Computed values

* bcc Mo Σ5 (310)[001] symmetrical tilt grain boundary with V impurity, one solute atom per 0.78 nm²: GGA-PBEsol (remark: the same calculation in r2SCAN missed its lab check) impurity segregation energy from substitutional solution in bulk molybdenum, energetically most favourable site (negative if bound) 0.05 eV
* ZrSiO4 (I4_1/amd), Y–N defect pair (Y(Zr)–N(O)), charge 0, spin 1, about Cs symmetry, nucleus: Y with 7 O at 2.20 to 2.38 Å and 1 N at 2.69 Å, part of the defect, 2.69 Å from the atom with the most spin: DD-PBE0 on HSE06 geometries Voronoi spin population of the atom 0.013 electrons
* reaction Rh(MeCp)(chd)* → Rh(chd)* + (MeCp)* on Rh(111) precovered with 7.6 CO per nm², 1.57 nm² cell, chd: 1,3-cyclohexadiene: harmonic transition-state theory on rev-vdW-DF2 (remark: this method missed its lab check on clean surfaces' barriers; any barrier to entering the layer is left out; the saddle is mainly another motion than the bond's breaking; may be too fast, as any rise to the separated fragments isn't counted) log10(sr) at 300 °C, with sr the reactive sticking coefficient without blocking by the layer 0.0
* reactant-side complex (gas-phase ligand exchange, Al(C2H5)3 + SiCl(CH3)3 → Al(C2H5)2Cl + Si(CH2CH3)(CH3)3), singlet: ωB97X-D3(BJ) length of the Al–C bond that is cleaved in the reaction 1.97 Å, Mayer bond index of the Al-C bond that the reaction cleaves 1.01, length of the Si–Cl bond that is cleaved in the reaction 2.12 Å, Mayer bond index of the Si-Cl bond that the reaction cleaves 0.91, Al-Cl internuclear distance for the bond formed in going from reactants to products 2.56 Å, aluminum-chlorine bond order from Mayer analysis for the bond that the reaction forms 0.31
* elementary step Ta(CH3)3Cl2* → Ta(CH3)3Cl* + Cl* on the Al termination of Al3Ta(110) at 17.2 nm⁻² H precoverage, 1.4 nm² cell: r2SCAN+rVV10//rev-vdW-DF2 (remark: the same calculation in rev-vdW-DF2 missed its lab check on clean surfaces' barriers; the barrier may be too high, as the path starts above the reactants' lowest state; the surface itself rearranges; the layer rearranges into a higher form than its reference, and a lower one may exist; the search may have missed a lower arrangement of the layer; may include a further rebuilding of the surface; any barrier to entering the layer is left out) saddle-point energy with respect to the gaseous reactant 0.09 eV
* Si2N2O (Cmc2_1), P–Al defect pair (P(Si)–Al(Si)), charge -1, spin 1/2, about C1 symmetry, nucleus: Si with 1 O at 1.62 Å and 3 N at 1.70 to 1.72 Å, 3.03 Å from the atom with the most spin: HSE06 (remark: this charge is never the stable one; the isotropic part lacks core polarization) isotropic HFCC of ²⁹Si 7.70 MHz, anisotropic part b of the silicon-29 hyperfine interaction (where A∥ = a + 2b) -1.53 MHz
* adsorbate-free Ni(111) surface, ordered monolayer of the alkyne C8H6 (R-C≡CH → RCC* + ½ H2, R = phenyl), 3.21 molecules per nm², 1 per cell: BEEF-vdW on rev-vdW-DF2 geometries (remark: this kind of calculation missed its lab check; such changes were mostly too negative) work function change upon coating -1.06 eV
* alpha-Al2O3 (R-3c), Re on Al's site, charge +2, spin 1, about C1 symmetry, nucleus: Re with 6 O at 1.88 to 2.00 Å, part of the defect and with the most spin: DD-PBE0 on HSE06 geometries (remark: transition-metal guests' couplings missed their lab check; the orbital term is left out, and may be large) anisotropic ¹⁸⁷Re hyperfine constant b (A∥ = a + 2b) 114 MHz
* hydroxylated monoclinic HfO2 (001) facet with 7.6 μ-OH groups per nm², N atom (bonded to 2 C and Hf; one of 2 alike) of intact adsorbed HfCp(NMe2)3, coverage 0.95 per nm²: r2SCAN ΔSCF on r2SCAN+rVV10 geometries (remark: not checked against measurements; partly dissociated, with a bond stretched by over 18%; at best metastable, as a reacted form is lower) N 1s core-level shift (CLS) vs. N bonded to 2 C and Hf in gas-phase CpHf(NMe2)3, averaged over 3 such atoms -0.42 eV, initial-state component of the N 1s core-level shift (CLS) with respect to N bonded to 2 C and Hf in the free HfCp(NMe2)3 molecule, averaged over the 3 such atoms 0.51 eV, screening contribution to the N 1s binding-energy shift relative to N bonded to 2 C and Hf in cyclopentadienyltris(dimethylamido)hafnium vapour, averaged over 3 such atoms -0.93 eV
* Ti(CH3)Cp adsorbed on Si/Ti-terminated C54-TiSi2(131) (axes a < b < c): RPBE//rev-vdW-DF2 (remark: the same calculation in rev-vdW-DF2 missed its lab check) E_f [reference phases: Ti(s), CH4(g), H2(g)] 4.82 eV
* amorphous ternary oxide containing indium and zinc in a mole ratio of 1 to 5, O atom (bonded to 1 In and 3 Zn; 3.86 Å from the defect) at an O vacancy holding two H (charge +2; as one H on metal and a hydroxyl; the missing O was bonded to 2 In and 2 Zn; nearest metals Zn at 1.9 Å, Zn at 1.9 Å, In at 2.6 Å, In at 2.9 Å and Zn at 3.3 Å): HSE06 on r2SCAN geometries (remark: such values missed their lab check; a learned potential made the glass) ¹⁷O NMR quadrupolar coupling parameter C_Q 1.69 MHz
* short-circuited W(110)/ZrO2(001)/W(110) capacitor with a polar Pca2_1 film, 8 cation planes thick, bcc W strained to fit the film, abrupt single-domain model, polarization counted from cubic fluorite, with 1 O removed for each outermost cation at its top interface, polarized toward the top interface: r2SCAN+rVV10 (remark: not checked against measurements; includes any change in the interface's reconstruction) uncorrected oxygen removal energy at the stoichiometric interface with respect to O2 at 0 K 4.82 eV per O removed
* amorphous ternary oxide containing gallium and zinc in a mole ratio of 5 to 1, O atom (bonded to 2 Ga and 1 Zn; 3.17 Å from the defect) at interstitial H (charge -1; as H on metal; nearest metals Ga at 1.6 Å, Zn at 2.2 Å, Zn at 2.8 Å, Ga at 2.9 Å and Ga at 3.0 Å): HSE06 on r2SCAN geometries (remark: such values missed their lab check; a learned potential made the glass; usually not the lowest form at this charge) ¹⁷O NMR quadrupolar coupling parameter C_Q 4.92 MHz
* the reaction NH3* → NH2* + H* on Ru(10-15) precovered with 1.8 (Cp) per nm², 1.69 nm² cell: optB88-vdW//rev-vdW-DF2 (remark: the same calculation in rev-vdW-DF2 missed its lab check on clean surfaces' barriers) transition-state energy relative to the adsorbed reactant 0.93 eV, reverse reaction barrier with respect to separately adsorbed products 1.57 eV
* α-cristobalite SiO2(101) with 4.9 single silanols per nm², band of the Si-O stretch of OH bonded to Si (mixed with the bend of OH bonded to Si; motion of the slab's own bonds; the lower in wavenumber of 2 such; 3 modes per cell) at the reacting site before the step O-SiMe3* + [AlMe2(OiPr)]2 → O-Al2Me3(OiPr)2* + SiMe4 (earlier: SiMe3(NMe2) binds at O-H and loses NMe2 as HNMe2), 1.6 nm² cell: rev-vdW-DF2 mean bond distance of the stretching bonds 1.644 Å
* InMe3 adsorbed on GaAs(100)-(2×2), ending in As dimers with one H each, coverage 0.78 per nm², intact: r2SCAN+rVV10 (remark: at best metastable, as a reacted form is lower in r2SCAN+rVV10) q_ads (Bader, net) -0.12 e, shift in the local vacuum level above the surface upon adsorption 0.24 eV
* an O vacancy near the interface of amorphous HfO2 on amorphous In2O3, 5.0 Å into the amorphous In2O3 from interface 1, at a site bonded to 4 In: HSE06 (remark: one site in one model; one charge is only metastable; the defect moves or rebonds away from this site; not converged with the cell's size; a lower structure may be missing; this method missed its lab check) thermodynamic transition level ε(+2/0) relative to the valence band maximum of amorphous In2O3 3.15 eV, depth of the (+2/0) defect level below the conduction band edge of amorphous In2O3 -1.11 eV, thermodynamic transition level ε(+2/0) relative to the valence band maximum of amorphous HfO2 3.36 eV, depth of the (+2/0) defect level below the conduction band edge of amorphous HfO2 2.19 eV
* ordered Mg0.25Zn0.75Se (P-43m), B interstitial, an ordered alloy: DD-RSH-CAM minimum B–Se interatomic distance in charge state +3 1.97 Å, minimum B–Zn interatomic distance in charge state +1 1.98 Å, minimum B–Se interatomic distance in charge state 0 1.87 Å, minimum B–Se interatomic distance in charge state -1 1.94 Å
* amorphous ternary oxide containing gallium and zinc in a mole ratio of 1 to 2, Zn atom (bonded to 4 O at 1.84 to 2.24 Å), defect-free, quenched sample 7: r²SCAN (remark: such values missed their lab check; a learned potential made the glass) ⁶⁷Zn C_Q 42.8 MHz, electric field gradient asymmetry parameter 0.52
* HCl* + O* → OH* + Cl* on an Al-terminated Ni2Al3(10-11) slab: r2SCAN+rVV10//rev-vdW-DF2 (remark: the same calculation in rev-vdW-DF2 missed its lab check; the top lies below the separated reactants or products) ΔE‡ from the separately adsorbed reactants -0.04 eV
* extra O atom at an interstitial site near the amorphous HfO2/amorphous InGa3Zn2O8 interface, 1.0 Å into the amorphous InGa3Zn2O8 from interface 2, bonded to 1 Hf + 1 In + 2 O at charge +2, bonded to 2 Hf + 1 In at charge -2: HISS (remark: one site in one model; the defect moves or rebonds away from this site; the same calculation in HSE06 missed its lab check) effective correlation energy U_eff at charge state 0 2.04 eV
* amorphous InGaZnO4 of low density (5.53 g/cm³), H atom (of a hydroxyl; nearest O at 0.973 and 2.20 Å; its O has Zn at 1.96 Å (which has 5 O), Ga at 2.10 Å (5 O), Zn at 2.40 Å (5 O)) at interstitial H (charge +1; as a hydroxyl; nearest metals Zn at 2.4 Å, Ga at 2.7 Å, Zn at 2.8 Å, Ga at 2.8 Å and Zn at 2.9 Å): HSE06 on r2SCAN geometries (remark: such values missed their lab check, which had only other elements; a learned potential made the glass) NQCC C_Q for ²H 0.277 MHz, electric field gradient asymmetry parameter 0.06
* Si dangling bond (backed by one Ge, one O and one Si) near the interface of HfO2/SiO2 on Si0.5Ge0.5(001) strained to Si, 0.4 Å into the Si0.5Ge0.5 from interface 4, the lower (001) face of Si0.5Ge0.5 against SiO2, total charge -1, reaction: Si-H + H in a bond of the channel → bare Si + H2: HSE06 (remark: one path at one site in one model; the bonds that change differ from those named; this method missed its lab check) energy of the initial state relative to the neutral dangling bond alone, H2 in the gas and an electron at the conduction edge of Si0.5Ge0.5 -0.98 eV, energy of the transition state relative to the neutral dangling bond alone, H2 in the gas and an electron at the conduction edge of Si0.5Ge0.5 0.52 eV, energy of the final state relative to the neutral dangling bond alone, H2 in the gas and an electron at the conduction edge of Si0.5Ge0.5 -0.10 eV
* hydroxylated monoclinic-phase ZrO2(001) at 7.5 bridging OH per nm², reaction O-AlMe(OiPr)* + H2O → O-Al(OH)(OiPr)* + CH4 (co-reactant's ligand exchange; following O-H* + AlMe2(OiPr) → O-AlMe(OiPr)* + CH4; the grafted Al is bonded to two O and one OH of the surface), 1.07 nm² cell: rev-vdW-DF2//r2SCAN+rVV10 (remark: r2SCAN+rVV10 missed its lab check on barriers) reaction barrier with respect to the adsorbed initial state 0.85 eV, transition-state energy relative to the separated reactants -0.05 eV, reverse energy barrier from the product state before desorption 1.07 eV